crystal & functional & remark & result \\
\hline
film of WSi$_{2}$ on AlGaSb$_{2}$(110) & r²SCAN with HSE06 band edges & this method failed a lab check: a barrier's change between two contacts on one III–V crystal; this method failed a lab check: a barrier's change between two nitrides or other such compounds on Si or Ge & electron barrier 0.32 eV; hole barrier 0.53 eV \\
1L phosphorene/In(001) & r²SCAN+rVV10 with HSE06 band edges & this method failed a lab check: a barrier's change between two contacts, against spectra & electron barrier 0.313 eV; hole barrier 1.205 eV \\
film of Cr$_{3}$Si on Si(110), with O segregation & r²SCAN with HSE06 band edges & this method failed its lab check & electron barrier 0.44 eV; hole barrier 0.68 eV \\
film of TiB$_{2}$ on c-BN(110) & r²SCAN with HSE06 band edges & this method failed its lab check & electron barrier 3.17 eV; hole barrier 2.61 eV \\
film of ScNiGa$_{2}$ on GaN(10$\bar{1}$0) & r²SCAN with HSE06 band edges & this method failed its lab check & electron barrier 1.06 eV; hole barrier 2.09 eV \\
film of Rh$_{2}$P on GaAs(100) & r²SCAN with HSE06 band edges & this method failed its lab check & electron barrier 0.55 eV; hole barrier 0.68 eV \\
interface between K(110) and MgO(001) (rock salt structure) & r²SCAN+rVV10 with HSE06 band edges & - & electron barrier 2.44 eV \\
monolayer ZrS2 on TaSe2 & r²SCAN+rVV10 with HSE06 band edges & this method failed a lab check: a barrier's change between two contacts, against spectra & electron barrier 0.544 eV; hole barrier 1.443 eV \\
hexagonal Ru(10$\bar{1}$0) on top of wurtz-stannite Cu$_{2}$MgSiSe$_{4}$(010) & r²SCAN+rVV10 with HSE06 band edges & this method failed a lab check: a barrier's change between two metals on one substrate & electron barrier 1.18 eV; hole barrier 0.93 eV \\
interface between Ir(111) and HfO$_{2}$(101) (tetragonal zirconia structure) & r²SCAN+rVV10 with HSE06 band edges & - & electron barrier 3.11 eV \\
film of HfPd$_{3}$ on SiGe(110) & r²SCAN with HSE06 band edges & this method failed its lab check & electron barrier 0.53 eV; hole barrier 0.50 eV \\
I4/m Ti4O5(101) on F-43m CdS(110) & r²SCAN+rVV10 with HSE06 band edges & this method failed a lab check: a barrier's change between two metals on one substrate & electron barrier -0.10 eV; hole barrier 2.21 eV \\